First-principles data

gallium aluminum nitride (GaAl2N3) (C2/m, #12), neutral point defect Vac_N (site 1 of 4), 48-atom supercell / hybrid DFT (HSE06) / mean outward displacement of first-shell atoms from the defect site 0.003 Å / maximum change in position of a host atom 0.164 Å
Zr2Cu2GeSiSb2 (P-4m2, #115), neutral point defect Cu_Zr, 32-atom supercell / TASK / D(E) averaged from about 0.4 eV below to about 0.4 eV above EF 0.272 states/eV per atom